Formula, Symmetry, Theory, Result, observed
Nb3Si2, "P4/mbm, #127", r2SCAN+rVV10, density 7.05 g/cm³; E_hull (compound itself excluded from the hull) 16 meV atom⁻¹; atomisation energy per atom 6.71 eV atom⁻¹; N(E_F) 0.66 per eV per atom, -
RbLiMg2Te3, P3m1, r2SCAN+rVV10, density 3.77 g/cm³; E_hull (compound itself excluded from the hull) 56 meV atom⁻¹; atomisation energy per atom 3.06 eV atom⁻¹, -
TiO2, "Pnnm, #58", r2SCAN, density 3.79 g/cm³; atomisation energy per atom 6.68 eV atom⁻¹, "TiO2 (rutile, P42/mnm): cohesive energy 6.6 eV per atom; TiO2 (tetragonal): density 4.25 g/cm³ (theoretical (fully dense))"
Na2PdH5, "P4/mmm, #123", r2SCAN, density 2.81 g/cm³; E_hull (compound itself excluded from the hull) 19 meV atom⁻¹; atomisation energy per atom 2.50 eV atom⁻¹; N(E_F) 0.07 per eV per atom, -
TmTl6, "Fm-3m, #225", r2SCAN, density 11.21 g/cm³; E_hull (compound itself excluded from the hull) 63 meV atom⁻¹; N(E_F) 0.62 per eV per atom, -
AlSbO3, "R-3, #148", r2SCAN+rVV10, density 4.71 g/cm³; E_hull (compound itself excluded from the hull) 1 meV atom⁻¹; atomisation energy per atom 5.43 eV atom⁻¹, -
LiCoAl2, "Fm-3m, #225", r2SCAN, density 4.05 g/cm³; E_hull (compound itself excluded from the hull) 58 meV atom⁻¹; atomisation energy per atom 3.68 eV atom⁻¹; N(E_F) 0.46 per eV per atom, -
Ac2CuSe, "Cmcm, #63", r2SCAN, density 8.04 g/cm³; atomisation energy per atom 4.46 eV atom⁻¹; N(E_F) 0.688 per eV per atom, -
BaSbO3, R-3, r2SCAN, density 6.68 g/cm³; E_hull (compound itself excluded from the hull) 69 meV atom⁻¹; atomisation energy per atom 4.82 eV atom⁻¹, -
In3AsSe3, "P3m1, #156", r2SCAN+rVV10, density 5.54 g/cm³; E_hull (compound itself excluded from the hull) 41 meV atom⁻¹; atomisation energy per atom 3.27 eV atom⁻¹, -
Pb2(CO3)F2, "Cm, #8", r2SCAN+rVV10, density 7.42 g/cm³; E_hull (compound itself excluded from the hull) 52 meV atom⁻¹; atomisation energy per atom 4.91 eV atom⁻¹, -
RaZr4S8, "R-3m, #166", r2SCAN, density 3.87 g/cm³; E_hull (compound itself excluded from the hull) -1 meV atom⁻¹; atomisation energy per atom 5.63 eV atom⁻¹; N(E_F) 0.38 per eV per atom, -
Li3Au2I5, "C222, #21", r2SCAN+rVV10, density 5.34 g/cm³; E_hull (compound itself excluded from the hull) 33 meV atom⁻¹; atomisation energy per atom 2.78 eV atom⁻¹, -
ZrRe2H4, I41/a, r2SCAN, density 12.72 g/cm³; E_hull (compound itself excluded from the hull) 227 meV atom⁻¹; atomisation energy per atom 4.35 eV atom⁻¹; N(E_F) 0.50 per eV per atom, -
La2Cu2Cl, "P-6m2, #187", r2SCAN, density 5.84 g/cm³; E_hull (compound itself excluded from the hull) 10 meV atom⁻¹; N(E_F) 0.68 per eV per atom, -
KAsS2, "Cc, #9", r2SCAN+rVV10, density 2.41 g/cm³; atomisation energy per atom 3.28 eV atom⁻¹, -